DFT results

DFT-PBE run on ErScIr4Si4 in Pmma finished: theoretical density = 11.09 g cm⁻³, signed distance to the hull of all other phases (positive above) = 25 meV per atom, density of states at the Fermi level = 0.48 per eV per atom
r2SCAN+U run on Li3Ni2O2F3 in I4/mmm finished: maximum magnetic moment on an individual atom = 1.66 Bohr magnetons, J_s = 0.00 T, energy change from FM to the most stable non-FM ordering = -79 meV per magnetic atom